Formula, Case, Theory, Remark, Result
CH2ICH_ads on ruthenium (0001), -, optB88-vdW//rev-vdW-DF2, "the same calculation in rev-vdW-DF2 missed its lab check; some starts fell apart, so it may be short-lived", formation energy w.r.t. CH4(g) + HI(g) + H2(g) 0.76 eV
N on O's site in amorphous Ga2O3, "at an O site originally bonded to Ga at 1.81 Å, Ga at 1.89 Å, Ga at 1.90 Å, Fermi level at the conduction band minimum, against ½N2 and ½O2", HSE06 (relaxed in HSE06), "a learned potential made the glass; not checked against measurements, and a related check on crystals missed; one site in one model", formation energy of the defect in the +1 charge state 6.07 eV; formation energy of the defect in the 0 charge state 4.70 eV; formation energy of the defect in the -1 charge state 3.30 eV
substitutional Cl at the O site in low-density amorphous InGaZnO4 (ρ = 4.75 g/cm³), "mean over sites, Fermi level at the conduction band minimum, against ½Cl2 and ½O2", r²SCAN, a learned potential made the glass; not checked against measurements, formation energy of the defect in the +1 charge state 1.35 eV
Co(iPr-dad) adsorbed on Si-terminated CoSi2(111), "iPr-dad: 1,4-diisopropyl-1,4-diazabutadiene", rev-vdW-DF2, this method missed its lab check, "ΔE_f [Co(s), CH4(g), NH3(g), H2(g) reference] 5.42 eV"
OH adsorbed on Rh(111) with a precoverage of 6.0 CO nm⁻², 1.01 nm² cell, r²SCAN+rVV10//rev-vdW-DF2, the same calculation in rev-vdW-DF2 missed its lab check on clean surfaces; the slab's lower magnetic state isn't used, ΔE_form (ref. H2O(g) and H2(g)) -0.25 eV; ΔΔE_ads vs. clean surface (positive = weaker binding) -0.06 eV
"cyclo[CH(SiH2)CHCHCHCH](ads) on CoSi(100), Co/Si-terminated", -, rev-vdW-DF2, this method missed its lab check, formation energy w.r.t. SiH4(g) + CH4(g) + H2(g) 3.38 eV
O vacancy occupied by two H in amorphous Ga-Zn oxide with Ga:Zn = 1:1, "mean over sites, Fermi level at the conduction band minimum, against ½O2 and ½H2", HSE, a learned potential made the glass; not checked against measurements, formation energy of the defect in the +2 charge state 4.08 eV; formation energy of the defect in the 0 charge state 4.02 eV
CH3C(CH)(CH3)NH2_ads on molybdenum (110), -, r²SCAN+rVV10//rev-vdW-DF2, the same calculation in rev-vdW-DF2 missed its lab check, formation energy w.r.t. CH4(g) + NH3(g) + H2(g) 1.71 eV